Computed values

crystal; symmetry; system; functional; calculated VBM–CBM gap [eV]; lab value
PtNb4; Fmmm; -; HSE; 0.00; -
ZrSi2C3; Cm; -; HSE; 1.15; -
NiPS(110) surface; P21/c; slab thickness = 7.7 Å; r²SCAN; 0.00; -
GaAu(11-20) surface; P63/mmc; slab thickness = 5.8 Å; HSE; 0.00; bulk GaAu (B31, Pnma): band gap 0 eV (a metal, no gap)
CeH2P2O6; P-3m1; -; HISS; 4.02; -
SnHgSe(11-20) surface; P3m1; slab thickness = 4.1 Å; HSE; 1.63; -
ZnPt5Sc2(100) surface; Pbam; slab thickness = 13.9 Å; WC; 0.00; -
SnCoLaN; P4/nmm; -; GGA-PBEsol; 0.00; -
HgCd2Se2Te(100) surface; Imm2; slab thickness = 11.0 Å; HSE; 1.47; -
ZnSr2Ba2(101) surface; I4/mmm; slab thickness = 12.1 Å; r²SCAN; 0.00; -
FeNi(100) surface; P4/nmm; slab thickness = 7.3 Å; vdW-DF-cx; 0.00; -
Co2Ag3Al3; Cm; (010) surface, 4.3 Å film; HSE; 0.00; -
MoNbSe3Te; Pmn21; atomically thin sheet, number of layers: 1; r2SCAN+rVV10; 0.00; -
TiGeO4(100) surface; C2/m; slab thickness = 9.3 Å; HSE12s; 3.96; -
Cu2Sb2SeSTe2; P2/m; -; HSE06+D3(BJ); 0.86; -
LaCo2Pt3; Cmmm; -; HSE; 0.00; -
Al2SbBi(110) surface; I-42d; slab thickness = 17.7 Å; sX-LDA; 0.77; -
Hg2Cu4SiGeS4Se4; P1; -; PBEsol+D3(BJ); 0.00; -
Pt2Te(10-10) surface; P63/mmc; slab thickness = 13.5 Å; HSE; 0.00; -
Zr4TaN4; I4/m; (001) surface, 4.6 Å film; GGA-PBEsol; 0.00; -
MnFe2PtCo2; P2/m; -; r2SCAN-L; 0.00; -
Sc2S3(100) surface; Fddd; slab thickness = 3.7 Å; GGA-PBEsol; 1.63; bulk Sc2S3 (Fddd): band gap 2.78 eV
Al8Si(101) surface; I4/mmm; slab thickness = 7.2 Å; HSE12; 0.00; -
rhombohedral In2O3(11-20) surface; -; slab thickness = 5.5 Å; HSE; 2.24; bulk In2O3 (corundum type, R-3c): band gap 3.0 eV (approximate)
PtHfGe; Pnma; -; HISS+SOC; 0.00; -
KCs3H4S2Se2; P1; -; PBE0; 4.55; -
Zr3TaSi2; Fmm2; -; HSE; 0.00; -
Sr4RhAg; -; (010) film, about 14 Å thick (on the ordered crystal's own axes), with La for the outermost Sr; HSE; 0.00; -
Rh9Sc2La(100) surface; C2/m; slab thickness = 4.2 Å; WC; 0.00; -
Ca2AsH; P4/nmm; -; HSE03; 1.31; -
GaPd3Sr; P4/nmm; -; HSE; 0.00; -
GdCu; -; (110) film, about 12 Å thick, with Ag for the outermost Cu; HSE; 0.00; -